formula & symmetry & system & functional & remark & result \\
\hline
IrPdCo2Si2 & P4mm & - & HSE12 & doubtful: it relaxed to a cell whose proportions differ from the given one's by over 8% & density of states within about 0.4 eV of the Fermi level 0.180 states/eV per atom; spin polarisation near the Fermi level 2.80 %; largest spin moment on one atom 1.765 μB \\
Ta5Nb6Pd & Immm & neutral Nb vacancy (next to 1 Pd and 7 Ta), 24-atom cell & vdW-DF-cx & - & density of states within about 0.4 eV of the Fermi level 1.111 states/eV per atom \\
MgRh$_{3}$In$_{2}$ & P-3m1 & In-site Pb (PbIn), 1/12 substitution & HSE & - & density of states within about 0.4 eV of the Fermi level 0.205 states/eV per atom \\
NiSi$_{2}$ & Fm-3m & Ni-site Mo (MoNi), 1/16 substitution & SOGGA11 & doubtful & density of states within about 0.4 eV of the Fermi level 0.350 states/eV per atom \\
Ca$_{5}$Ge$_{3}$O & Fmmm & Ge-site Ga (GaGe) (site 3 of 3), 1/12 substitution & HSEsol & - & density of states within about 0.4 eV of the Fermi level 0.373 states/eV per atom \\
Pt$_{4}$Au$_{3}$ & R-3m & Pt-site Pd (PdPt) (site 1 of 2), dopant: Pd, 6.25% & LDA & - & density of states within about 0.4 eV of the Fermi level 0.992 states/eV per atom \\
CaYB$_{2}$O$_{6}$ & R-3 & - & SCAN & - & density of states within about 0.4 eV of the Fermi level 0.513 states/eV per atom \\
Ba$_{2}$Ag$_{3}$In$_{4}$Ga & C222 & - & GGA-PBEsol & - & density of states within about 0.4 eV of the Fermi level 0.548 states/eV per atom \\
LiCu$_{3}$MnSe$_{4}$ & P-43m & neutral Cu-on-Mn antisite defect (CuMn), simulation box of 36 atoms & OFR2 & - & density of states within about 0.4 eV of the Fermi level 0.570 states/eV per atom; spin polarisation near the Fermi level 37.80 %; net spin moment of the cell 7.604 μB; largest spin moment on one atom 3.174 μB \\
RhPtSi & F-43m & Pt-site Al (AlPt), 1/8 substitution & r²SCAN & - & density of states within about 0.4 eV of the Fermi level 0.242 states/eV per atom \\
Nb3WC4 & R-3m & - & GGA-PBEsol & - & density of states within about 0.4 eV of the Fermi level 0.371 states/eV per atom \\
BaCaAu$_{10}$ & Pmmm & neutral O interstitial ($\mathrm{O_{i}}$), simulation box of 24 atoms & r2SCAN+SOC & - & density of states within about 0.4 eV of the Fermi level 0.288 states/eV per atom \\